Computed values

We ran DFT (r2SCAN) on a neutral Pt vacancy in PtNi3Al4 (I4/mmm) (32-atom cell) and found that its average displacement of first-nearest-neighbor atoms away from the defect site is -0.135 Å and its max. displacement of host atoms is 0.137 Å.